Calculated properties

crystal & space group & system & method & remark & ΔE$_{f}$ [eV] \\
\hline
Zn$_{4}$Cd$_{2}$MgS$_{7}$ & No. 8 & neutral S monovacancy (site 6 of 7), 28 atoms per supercell, pure elements as reference & r²SCAN+D3(BJ) & - & 3.34 \\
Ta$_{2}$HfSi$_{2}$ & No. 127 & neutral Hf monovacancy, 30 atoms per supercell, pure elements as reference & PBEsol & - & 3.65 \\
CuZr$_{4}$Mg & No. 123 & neutral Zr-on-Cu antisite, 24 atoms per supercell, pure elements as reference & HSE06 & doubtful: it includes the strain energy of another functional's geometry & 2.04 \\
Sn$_{4}$InPd$_{3}$Sr$_{2}$ & No. 115 & neutral Sn self-interstitial, 30 atoms per supercell, pure elements as reference & r²SCAN+SOC & doubtful: it includes the strain energy of another functional's geometry & 1.13 \\